{"compound": "TbYAs2(110) surface", "space_group": "P4/mmm, #123", "method": "r2SCAN+rVV10", "work function Φ [eV]": 4.1}
{"compound": "MnOs2", "space_group": "Cmcm", "system": "(310) surface", "method": "r²SCAN", "work function Φ [eV]": 4.8}